Computed values

1. monoclinic SiO2 (C2/m), Ag interstitial defect: r2SCAN Ag binding energy (one added atom) -2.63 eV, relaxation volume of one Ag interstitial -7.3 Å³, ΔM_tot of the cell on adding one Ag atom 1 μB
2. cubic Si7C(311) surface (P-43m): r2SCAN+rVV10 specific surface energy 1.45 J/m2
3. kyawthuite (BiSbO4) (C2/c): r2SCAN G-modulus 64 GPa, elastic modulus (E) 159 GPa
4. YCo(CN)6 (P63/mmc), (10-12) surface, no spin: r2SCAN specific surface energy 0.68 J/m2
5. orthorhombic ScPt2In2 (Pmmn): r2SCAN+rVV10 formation energy -0.87 eV per atom
6. orthorhombic Ag2HgGeO4(111) surface (Fmm2): r2SCAN specific surface energy 0.50 J/m2
7. monoclinic Y2FeCrO6 (P21/c): r2SCANh calculated band gap Eg 2.54 eV
8. GaCrTeO6 (P42nm): r2SCAN average volume per atom 10.4 Å³ per atom
9. monoclinic Mn2Ge3O8 (C2/m): r2SCAN B0 165 GPa
10. cubic Cu8H (Fm-3m), no spin: r2SCAN formation energy 0.05 eV per atom
11. orthorhombic Sc3MgIn(151) surface (Cmcm): r2SCAN work function 3.82 eV
12. triclinic Mg4Mn5Te3O18(01-1) surface (P-1): r2SCAN (remark: may be polar) specific surface energy 0.88 J/m2